First-principles data

With N12, we obtain for a neutral missing Au atom (VAu) in Zn$_3$Au$_4$Ti in No. 123 (32-atom cell) an average DOS within approximately ±0.4 eV of the Fermi level of 0.554 states/eV per atom.
Calculations on a (0 1 0)-oriented surface of Ru$_6$V$_5$Si in No. 65 (6.3 Å film) with r2SCAN meta-GGA yield a surface energy of 2.71 J m⁻².
With PET-OMAD-S (machine-learned potential), we obtain for Ag2GeSbS4 in Pmn21 a formation enthalpy of -0.16 eV per atom.
Calculations on the (110) surface of Rb2Ni3S4 in Fmmm (5.0 Å film) with r²SCAN+rVV10 yield an EA of 2.93 eV.
Calculations on a (1 0 1)-oriented surface of Ir$_2$V in No. 141 (11.2 Å film) with DFT (PBEsol) yield an average DOS within approximately ±0.2 eV of the Fermi level of 0.955 states/eV per atom, an electron spin polarization in an energy window around E$_F$ of 3.21 % and a max. atomic spin moment m$_s$ of 0.181 μB.
With r2SCAN meta-GGA, we obtain for NiCu3 in R-3m an a of 2.504 Å and a c lattice constant of 49.18 Å.
With r2SCAN meta-GGA, we obtain for Cu$_6$YGe$_2$ in No. 123 an a of 4.027 Å and a c lattice constant of 8.007 Å.
Calculations on a Mg-on-Ag substitution (MgAg) in AgPd$_5$Y$_2$ in No. 139 (1 in 4) with HSE06 hybrid DFT (remark: doubtful: it includes the strain energy of another functional's geometry) yield an energy of substitution of -0.09 eV.
With DFT-LDA, we obtain for a Br-on-O substitution (BrO) in zinc aluminate spinel (1 in 16) a calculated largest spacing between adjacent energy levels near the Fermi level of 2.988 eV and a calculated E$_{gap}$ (HOMO-LUMO) of 0.000 eV.
With DFT (PBEsol), we obtain for a slab model of the (100) surface of gadolinium vanadate (GdVO$_4$) (about 7 Å thick) a valence band maximum below the vacuum level of 7.28 eV.
With r2SCAN meta-GGA, we obtain for a (1 0 0)-oriented surface of SnAu in No. 62 (4.3 Å film) an average DOS within approximately ±0.2 eV of the Fermi level of 0.483 states/eV per atom.
With r2SCAN meta-GGA, we obtain for a Pb-on-Ag substitution (PbAg) in silver aluminate (AgAlO$_2$) in No. 33 (1 in 8) an a of 5.433 Å, a b of 7.082 Å, a c lattice constant of 5.440 Å, a mean dopant–neighbour distance over the 4 closest atoms of 2.480 Å and a volumetric strain based on volume per atom of 2.770 %.